r2SCAN+rVV10 shifted to the HSE06 gap predicts that triclinic C$_{16}$H$_{20}$Br$_6$N$_6$O$_2$Re (P$\bar{1}$, #2) has an index of refraction at 47° to the a-axis for a wavelength of 589 nm of 1.77, a n (λ = 589 nm, E at 22° to b) of 1.97 and a refractive index at 589 nm at 31° to the c axis of 2.04.
r2SCAN gives monoclinic Ca$_3$Mg$_2$Cu$_4$ (C2/m, #12) a G-modulus of 16.9 GPa, an E-modulus of 45.1 GPa, a Poisson ratio of 0.33, a mass per unit volume of 3.56 g/cm³, an inverse volume compressibility of 44.0 GPa and a universal elastic anisotropy index of 1.0.